DFT results

| Crystal | Case | Functional | Remark | Bader charge of the attacked Ta [e] | Bader charge of the leaving O [e] | Bader charge of the molecule's O [e] | Bader charge of the transferred H [e] |
|---|---|---|---|---|---|---|---|
| amorphous Ta2O5 | reaction Ta-O + H2O → Ta-OH + H-O of one molecule with one Ta-O bond, at one 1.92 Å bond picked for a low product, with the attacked Ta bonded to 6 O, and the leaving O to 2 Ta at an angle of 143° to the bond, at the transition state | r2SCAN+rVV10 | a learned potential made the glass; the attacked bond doesn't fully break | 2.99 | -1.26 | -1.23 | 0.62 |